Simulation summary

Heusler Co2ZnGe
functional: DFT (r2SCAN)
density ρ: 9.22 g/cm3
energy relative to competing phases: 50 meV atom⁻¹
cohesive energy per atom: 3.73 eV atom⁻¹
density of states at the Fermi energy: 0.34 per eV per atom

SrPd3O6 (space group Cmmm)
functional: r2SCANh
calculated band-gap energy: 0.77 eV

BaSr2O3 (space group Immm), wavelength: 248, thickness: 2000, diameter: 80, bias: 5, gap: HSE06, bands: semilocal
functional: a photodiode's simulation (drift-diffusion, with HSE06's gap and AMSET on r2SCAN's bands)
photodiode cut-off frequency: 2.20 GHz
QE at 248 nm: 100 %
bandwidth-efficiency product: 2.20 GHz
saturation current density J_sat: 432.8 A/cm²

La2InSb4 (space group P-4m2)
functional: DFT (PBEsol)
E_form: -0.78 eV atom⁻¹

LiNiC3O6 (space group P-31m)
functional: r2SCAN+U
density ρ: 1.70 g/cm3
energy relative to competing phases: 116 meV atom⁻¹

KAg3S2 (2 1 0) (space group Fd-3m)
functional: r2SCAN+rVV10
remark: perhaps lowered by a distortion
specific surface energy: 0.48 J m⁻²

CaO3 (1 1 1) (space group Aea2)
functional: DFT (r2SCAN)
remark: may be polar
specific surface energy: 0.97 J m⁻²

Ni34Mn3O40 (space group I4/mmm)
functional: Boltzmann equation in r2SCAN+U
mean relative phonon linewidth at room temperature (r2SCAN+U): 1.5 %

Nb5Si3B (10-10) (space group P6_3/mcm)
functional: DFT (r2SCAN)
E_vac − EF: 4.63 eV

Au2GeO3 (space group P212121)
functional: G0W0 with spin-orbit coupling
calculated band-gap energy: 2.39 eV

Lu4Hf3O12 (space group P-1)
functional: hybrid DFT (HSE06)
calculated Eg^dir: 6.14 eV
calculated Eg^SOC: 6.12 eV

rhombohedral antimony(III) telluride (space group R-3m)
functional: hybrid DFT (HSE06)
calculated Eg^dir: 0.64 eV

pyrochlore Lu2Ti2O7 (space group Fd-3m)
functional: DFT (r2SCAN)
density ρ: 7.41 g/cm3
energy relative to competing phases: 19 meV atom⁻¹
cohesive energy per atom: 7.04 eV atom⁻¹
experimental value: density 7290 kg/m³

Cu2NiO3 (0 1 1) (space group Pmmn)
functional: r2SCAN+U
remark: may be polar
specific surface energy: 0.93 J m⁻²

Y2Co17 (space group R-3m), (11-20) surface
functional: DFT (r2SCAN)
specific surface energy: 2.17 J m⁻²

corundum (aluminum oxide)
functional: r2SCAN, from the elastic constants
polycrystalline longitudinal sound velocity: 10.93 km s⁻¹
vt (polycrystal): 6.43 km s⁻¹
elastic Debye temperature: 1038 K
experimental value: longitudinal speed of sound 10.845 km/s (corundum, polycrystal, 298 K, ultrasonic interferometry), transverse speed of sound 6.4 km/s (corundum), Debye temperature 1033 K (corundum, 298 K, from elastic constants)